EuTa2S6 [P21/c] | DFT (r2SCAN) (remark: the magnetic order is undecided) | largest atomic magnetic moment: 6.71 Bohr magnetons | magnetic polarization J: 0.00 T | magnitude of the spin polarisation P at the Fermi energy: 0.00 % | ferromagnetic stabilization energy relative to the lowest competing magnetic order: -3 meV per magnetic atom
Ba6Si2OS [R-3, rhombohedral] | r2SCAN+rVV10 | enthalpy of formation: -1.27 eV atom⁻¹
zirconium titanium carbide ZrTi3C2 [P-3m1, trigonal], (0001) facet | DFT (r2SCAN) | work function: 3.73 eV
copper magnesium vanadium oxide CuMg4V2O10 [P1, triclinic] | hybrid DFT (HSE06) | largest atomic magnetic moment: 0.71 Bohr magnetons | magnetic polarization J: 0.00 T | ferromagnetic stabilization energy relative to the lowest competing magnetic order: -4 meV per magnetic atom
cobalt palladium zirconium oxide CoPdZrO6 [Pca21, orthorhombic] | r2SCAN+U (remark: the magnetic order is undecided) | magnetic moment: 0.11 μ_B/atom
Mn4C [Pm-3m] | DFT (r2SCAN) | rigidity modulus: 94 GPa | E: 216 GPa
thorium zirconium niobium antimonide Th2ZrNbSb2 [P-4m2, tetragonal] | DFT (r2SCAN) | magnetic moment: 0.00 μ_B/atom
chromium telluride Cr4Te5 [I4/m, tetragonal] | DFT (r2SCAN) | incompressibility: 53 GPa
MgB2C6 [P21/c] | DFT (r2SCAN) | ρ: 2.24 g/cm^3 | E_coh per atom: 6.72 eV atom⁻¹
AgInS2 [Pnma] | hybrid DFT (HSE06) | theoretical energy gap: 1.28 eV; vs experiment: AgInS2 (chalcopyrite, I-42d): band gap = 1.87 eV (direct)
Sr5Ru3 intermetallic [I4/mcm, tetragonal] | DFT (r2SCAN) | largest atomic magnetic moment: 1.16 Bohr magnetons | magnetic polarization J: 0.17 T | magnitude of the spin polarisation P at the Fermi energy: 71 %
zirconium selenide ZrSe4 [C2/c, monoclinic] | r2SCAN+rVV10 | magnetic moment: 0.00 μ_B/atom
scandium boride ScB [Pmmm, orthorhombic] | DFT (r2SCAN) | ρ: 3.39 g/cm^3 | energy above the convex hull of competing phases: 84 meV atom⁻¹ | E_coh per atom: 5.70 eV atom⁻¹ | density of states at the Fermi energy: 0.37 per eV per atom
MgBe3SiB3P3O18 [P-6c2, hexagonal] | hybrid DFT (HSE06) | theoretical energy gap: 7.64 eV
TiAsO3 [C2/c, monoclinic] | r2SCAN+U+rVV10 | ρ: 4.50 g/cm^3 | energy above the convex hull of competing phases: 201 meV atom⁻¹
Zr2MoO6 [P-1] | r2SCAN+U | incompressibility: 229 GPa
Ta2B2C [P-6m2, hexagonal] | DFT (r2SCAN) | enthalpy of formation: -0.72 eV atom⁻¹
Pt [Fm-3m] | DFT (r2SCAN) | incompressibility: 272 GPa; vs experiment: bulk modulus = 278.3 GPa (fcc)
lithium calcium protactinium fluoride Li2CaPaF8 [I-4, tetragonal] | r2SCAN+rVV10 | average volume per atom: 12.4 Å3/atom
MoSiO5 [P4/mnc, tetragonal] | r2SCAN+rVV10 | enthalpy of formation: -2.46 eV atom⁻¹
VMoO5F [P1] | r2SCAN+rVV10 | enthalpy of formation: -2.34 eV atom⁻¹
AlGe3MoN5 [P-1, triclinic] | DFT (r2SCAN) | average volume per atom: 14.5 Å3/atom
iron fluoride FeF4 [P21/c, monoclinic] | r2SCAN+U | incompressibility: 21 GPa
MgAl2(CN2)4 [R-3m] | r2SCAN+rVV10 | average volume per atom: 11.4 Å3/atom